r2SCAN meta-GGA predicts that the magnesium scandium germanide Mg2ScGe in P4/mmm has a ΔEf of -0.4 eV/atom.
HSE06 hybrid DFT gives the scandium copper selenide ScCuSe2 in P-3m1 a computed smallest direct gap of 1.736 eV.